Calculated properties

HSE06+D3 predicts that a nanosheet of rhombohedral YHBrI (R3m) (2-layer) (remark: doubtful) has an electron affinity of 2.71 eV. LDA predicts that the (10-10) surface of Cs2InBiI6 (R-3) (10.2 Å film) has an electron affinity of 4.36 eV.